{"compound": "CaMgF4", "space_group": "P4/mmm", "method": "HSE", "harmonic mean of the directional hole effective masses [m_0]": 1.931, "E_mix (ref. CaF2 and MgF2, both Fm-3m) [meV per atom]": 52.26}